Calculated properties

crystal, system, theory, remark, result
"amorphous multicomponent oxide with In, Ga and Zn cations in a mole ratio of 3:2:1", "O atom (bonded to 1 In, 1 Ga and 1 Zn; 3.40 Å from the defect) at an O vacancy holding two H (charge +2; as one H on metal and a hydroxyl; the missing O was bonded to 1 In, 1 Ga and 1 Zn; nearest metals Zn at 1.9 Å, Ga at 1.9 Å, In at 2.3 Å, Ga at 3.3 Å and In at 3.7 Å)", DFT (r2SCAN), such values missed their lab check; a learned potential made the glass, ¹⁷O quadrupole coupling constant (C_Q) 4.95 MHz; ηQ 0.70
Ga2O3 in the amorphous state, "O atom (bonded to 3 Ga; 3.43 Å from the defect) at an O vacancy (charge 0; the missing O was bonded to 3 Ga; nearest metals Ga at 1.4 Å, Ga at 1.5 Å, Ga at 2.8 Å, Ga at 3.2 Å and Ga at 3.3 Å)", DFT (r2SCAN), such values missed their lab check; a learned potential made the glass, ¹⁷O quadrupole coupling constant (C_Q) 5.52 MHz; ηQ 0.24
amorphous In-Ga oxide (In:Ga = 1:1), "O atom (bonded to 2 In and 1 Ga; to 3 In and 1 Ga without the defect; 3.72 Å from the defect) at interstitial H (charge +1; as a hydroxyl; nearest metals In at 2.5 Å, In at 2.6 Å, In at 2.7 Å, Ga at 2.8 Å and Ga at 2.8 Å)", DFT (r2SCAN), such values missed their lab check; a learned potential made the glass; includes a lasting rearrangement of the glass, ¹⁷O quadrupole coupling constant (C_Q) 2.90 MHz; ηQ 0.23
In2O3 in the amorphous state, "O atom (bonded to 3 In; 2.78 Å from the defect) at interstitial H (charge -1; as a hydroxyl; nearest metals In at 2.6 Å, In at 2.7 Å, In at 2.7 Å, In at 2.9 Å and In at 2.9 Å)", DFT (r2SCAN), "such values missed their lab check; a learned potential made the glass; metals trap two of the electrons, and in HSE06 such forms are almost never as stable as charge +1; includes a lasting rearrangement of the glass", ¹⁷O quadrupole coupling constant (C_Q) 2.34 MHz; ηQ 0.61
"amorphous multicomponent oxide with In, Ga and Zn cations in a mole ratio of 5:1:3", "O atom (bonded to 3 In and 1 Zn; 3.27 Å from the defect) at an O vacancy holding one H (charge -1; as H on metal; the missing O was bonded to 4 In; nearest metals In at 1.7 Å, In at 1.8 Å, In at 2.2 Å, In at 2.4 Å and Zn at 3.2 Å)", HSE06 on r²SCAN geometries, "such values missed their lab check; a learned potential made the glass; it may ionize in a larger cell; metals trap two of the electrons, and in HSE06 such forms are almost never as stable as charge +1", ¹⁷O quadrupole coupling constant (C_Q) 1.78 MHz
amorphous Ga-Zn oxide (Ga:Zn = 1:5), "O atom (bonded to 3 Zn; 3.07 Å from the defect) at an O vacancy with one H 2.5 Å away (charge -1; as H on metal; the missing O was bonded to 1 Ga and 3 Zn; the metals nearest to the vacant site are Ga at 1.6 Å, Zn at 1.6 Å, Zn at 1.7 Å, Zn at 2.5 Å and Ga at 3.2 Å)", LAK on r²SCAN geometries, "such values missed their lab check; a learned potential made the glass; metals trap two of the electrons, and in HSE06 such forms are almost never as stable as charge +1", ¹⁷O quadrupole coupling constant (C_Q) 4.01 MHz
"amorphous multicomponent oxide with In, Ga and Zn cations in a mole ratio of 3:1:1", "O atom (bonded to 2 In and 1 Ga; to 3 In and 1 Ga without the defect; 3.16 Å from the defect) at an O vacancy (charge +2; the missing O was bonded to 4 In; nearest metals In at 2.2 Å, In at 2.5 Å, In at 2.6 Å, In at 2.7 Å and In at 3.1 Å)", DFT (r2SCAN), such values missed their lab check; a learned potential made the glass, ¹⁷O quadrupole coupling constant (C_Q) 4.89 MHz; ηQ 0.30
a-InGaO (In:Ga = 2:1), "O atom (bonded to 4 In; 3.99 Å from the defect) at an O vacancy holding one H (charge -1; as H on metal; the missing O was bonded to 2 In and 1 Ga; nearest metals Ga at 1.9 Å, In at 2.1 Å, In at 2.3 Å, In at 3.2 Å and Ga at 3.3 Å)", DFT (r2SCAN), "such values missed their lab check; a learned potential made the glass; metals trap two of the electrons, and in HSE06 such forms are almost never as stable as charge +1", ¹⁷O quadrupole coupling constant (C_Q) 2.88 MHz; ηQ 0.72